DFT (PBEsol) run on Sc3CuZnCd2Si2 (space group Amm2) finished: density of states N(E) averaged over approximately E_F ± 0.4 eV = 0.366 states/eV per atom, enthalpy of mixing ΔH_mix from the P-62m end members Sc3CuZn3Si2 and Sc3CuCd3Si2 = 3.859 meV per atom
N12 run on (11-20) ordered Hg0.6Zn0.4Te surface (space group R3m), 9.0 Å thin film finished: electron affinity χ = 3.82 eV
HSE06 hybrid DFT run on BiRb3, slab model of the (110) surface, approximately 10 Å thick, with Na on the outermost Rb sites (remark: doubtful) finished: electron work function = 3.23 eV
r2SCAN meta-GGA run on Ta3Ti3C4Si2 (space group P-3m1), Va_C (q = 0) center (site 2 of 2), periodic cell with 48 atoms finished: density of states N(E) averaged over approximately E_F ± 0.4 eV = 0.359 states/eV per atom
HSE06 hybrid DFT run on (010) ordered Cd0.8Hg0.2S0.8Te0.2 surface (space group Cm), 8.4 Å thin film finished: calculated E_g^dir = 2.255 eV
HSE06 hybrid DFT run on (100) CoRh2Fe surface (space group I-4m2), 3.6 Å thin film finished: density of states N(E) averaged over approximately E_F ± 0.2 eV = 0.472 states/eV per atom, degree of spin polarisation around E_F = -42.40 %, largest single-site spin moment (m_max) = 3.504 Bohr magnetons
PBEsol+SOC run on (110) Ni4PdFe surface (space group C2/m), 6.4 Å thin film finished: electron work function = 4.87 eV
HSE06 hybrid DFT run on SnS2 (space group I-42d), Bi_Sn center, 1 of 10 replaced (remark: doubtful: it includes the strain energy of another functional's geometry) finished: substitution energy = 1.81 eV
HSE06 hybrid DFT run on (010) GeSiN2O surface (space group Cc), 5.6 Å thin film finished: average distance from each atom to its closest neighbor = 1.662 Å, slab thickness d between the centres of the outermost atoms = 4.356 Å, shortest interatomic distance = 1.607 Å
r2SCAN meta-GGA run on (100) In2Ba3Ge2 surface (space group Immm), 11.2 Å thin film finished: surface energy per unit area = 0.74 J/m²
r2SCAN+SOC run on (11-20) Sc2SiSe surface (space group R-3m), 5.7 Å thin film finished: electron work function = 4.01 eV
HSEsol run on Ag2PdMg4 (space group R-3m), Pt_Ag center, 1 of 8 replaced finished: density of states N(E) averaged over approximately E_F ± 0.4 eV = 0.290 states/eV per atom